| crystal | space group | theory | orientation-averaged dn/dp [10⁻³ per GPa] | maximum stress-optic constant C [per TPa] | maximum M2 (longitudinal acoustic mode) [10⁻¹⁵ s³/kg] | highest value of the Brillouin figure n⁷p²/(ρv) [10⁻⁹ m² s/kg] |
|---|---|---|---|---|---|---|
| orthorhombic CsHgBr3 | Pmm2, no. 25 | r2SCAN+rVV10 | 50.87 | 65.2 | 119.79 | 992.3 |